First-principles data

MgO, nickel replacing magnesium (Ni_Mg), charge +1, spin 1/2, about D4h symmetry, nucleus: Ni with 6 O at 1.94 to 2.13 Å, part of the defect and with the most spin by HSE (remark: not checked against measurements) -> NQCC of ⁶¹Ni -42.0 MHz, quadrupolar asymmetry parameter ηQ 0.00
diamond cubic Si (space group Fd-3m), Se on Si's site next to interstitial Ni, charge +1, spin 1/2, about Cs symmetry, nucleus: Ni with 5 Si at 2.31 to 2.41 Å and 1 Se at 2.43 Å, part of the defect, 4.6 Å from the atom with the most spin by PBEsol on HSE06 geometries (remark: not checked against measurements; probably depends on the cell's size) -> NQCC of ⁶¹Ni -4.55 MHz
Si2N2O (space group Cmc21), Ni on Si's site, charge -1, spin 3/2, about C1 symmetry, nucleus: Ni with 1 O at 1.78 Å and 3 N at 1.87 to 1.88 Å, part of the defect and with the most spin by PBEsol on HSE06 geometries (remark: not checked against measurements) -> NQCC of ⁶¹Ni 22.7 MHz